amorphous Al2O3 with 7.2 OH per nm², reaction [C8H17S]* + MoCl5 → Cl* + [C8H17S]MoCl4 at a full inhibitor layer of 1-octanethiol (bound by OctSH + OH* → C8H17S* + H2O; 4.5 per nm²), less one molecule per cell,, 1.11 nm² cell, gas at 10 Pa by transition-state theory on rev-vdW-DF2//r2SCAN+rVV10 (remark: not checked against measurements; from a constrained structure, not a true saddle; in the adsorbed product the ligand only bridges to the surface; one patch of a glass that a learned potential made; the slab has a lower form; the true top may be higher; with estimated vibrations) => log10 of the net rate per site in s⁻¹, ignoring competing reactions (250 °C) 1.7, log10 of the net rate per site in s⁻¹, ignoring competing reactions (400 °C) 0.8, log10 of the net rate per site in s⁻¹, ignoring competing reactions (550 °C) 0.2
the reaction SiH3N(CH3)2* → N(CH3)2* + SiH3* on Si-terminated ZrSi2(021) (axes c < a < b) by harmonic transition-state theory on optB88-vdW//rev-vdW-DF2 (remark: the same calculation in rev-vdW-DF2 missed its lab check on barriers; the path may rise further; only an estimate, as no saddle converged) => log10 of the forward rate constant in s⁻¹ (200 °C) 11.1, log10 of the forward rate constant in s⁻¹ (300 °C) 11.5, log10 of the forward rate constant in s⁻¹ (400 °C) 11.7, log10 of the backward rate constant in s⁻¹ (300 °C, per site at unit coverages) 0.3, log10 of the reaction probability per collision from the gas (300 °C) 0.0
amorphous phase of In-Ga-Zn-O with 1:4:1 cation stoichiometry, O atom (bonded to 2 In and 1 Ga; 3.07 Å from the defect) at interstitial H (charge +1; as a hydroxyl; nearest metals In at 2.4 Å, Ga at 2.5 Å, Ga at 2.6 Å, Ga at 2.8 Å and Ga at 3.0 Å) by DFT (r2SCAN) (remark: not checked against measurements; a learned potential made the glass; without the cell's charged background, about 0.2 eV higher per unit of positive charge; with the core hole its sign may differ) => initial-state O 1s binding-energy shift (relative to its element's mean in the defect-free film) -0.41 eV, initial-state O 1s binding-energy shift (relative to the same atom without the defect) 0.12 eV
the gas-phase dissociative electron attachment e⁻ + GeCl3(dmp) → GeCl2(dmp)⁻ (rearranged) + Cl, dmp: 3-dimethylaminopropyl by PBE0-D3(BJ)//ωB97X-D3(BJ) (remark: not checked against measurements) => thermochemical threshold energy at 0 K 1.26 eV